First-principles data

FeNi9Li2 (#123) by PBEsol+DMFT → largest long-lived d-shell local moment in the paramagnetic state 2.399 Bohr magnetons, maximum short-time (τ = 0) d-shell moment 2.664 Bohr magnetons
In4AlP4As (#160), under biaxial strain of +2% in the (11-20) plane by PBEsol → average volume per atom 26 Å^3/atom
Ag2AlGaTe4 (#7) by PET-OMat-S (machine-learned potential) → bulk elastic modulus 41 GPa
Sn2Se3Te (P-6m2) by PBEsol → calculated bandgap 0.0 eV
HfSnPtSe6 (#146), 2 GPa by r2SCAN+rVV10 → calculated lowest direct band-gap energy E_dir 1.330 eV
Mn3Pt (Pm-3m), spins parallel by PBEsol (remark: doubtful) → net magnetic moment μ 0.4 μ_B/atom
ZrMn2Pd9 (#123), -1.2% uniaxial strain parallel to [100] by PBEsol → unit cell dimension c 11.68 Å, ρ 10.89 g cm⁻³, average nearest-neighbour interatomic distance 2.721 Å, shortest Pd–neighbor distance in the first coordination shell 2.692 Å, maximum first-shell bond length around palladium 2.804 Å, ⟨ε_⊥⟩ 0.473 %
Pb4SSe2Te (#123) by SG4 → arithmetic mean of the Voigt and Reuss shear moduli 27.61 GPa, E_VRH 70.38 GPa, elastic stiffness constant C11 87.99 GPa, elastic stiffness constant C12 59.32 GPa, elastic stiffness constant C13 9.61 GPa, elastic stiffness constant C33 135.4 GPa
C6H6IP (#11) by HSE06+D3 → calculated bandgap 3.6 eV
MnFe11Pt2Pd2 (#38), under biaxial strain of -0.8% in the (100) plane by PBEsol → average volume per atom 12 Å^3/atom
HfTa2Zn3 (P4/mmm) by HSE06 → E_form 0.1 eV atom⁻¹
TaMo2S3Se3 (Cm), +1.5% biaxial strain in the (001) plane by r2SCAN+D3(BJ) → DOS within ~0.2 eV of E_F 0.315 states/eV per atom, strain-induced change in total energy 3.051 meV/atom, mean in-plane normal stress in the tension-positive convention 1.765 GPa